Calculated properties

Q: What does RPBE ΔSCF on r2SCAN+rVV10 geometries give for a surface Mo atom (bonded to O and 10 Mo, and to N of the adsorbate; 1.2 Å below the adsorbate-free surface's top heavy atom; one of 2 alike) beside intact adsorbed N2O on Mo(110), with half a layer of O in threefold hollows (2×1) (coverage 0.89 per nm²) (remark: at best metastable, as a reacted form is lower)?
A: The BE(Mo 3d5/2) relative to the Fermi edge with single-line experimental calibration is 228.01 eV and the Mo 3d5/2 CLS relative to the substrate component is 0.11 eV.